Computed values

Ti6Ge5 (010) deposited on HfMo2 (110) by r²SCAN+rVV10 => work of separation 4.78 J/m2, closest atomic contact across the interface 2.59 angstrom, ΔΦ (Ti6Ge5 relative to HfMo2) -0.124 eV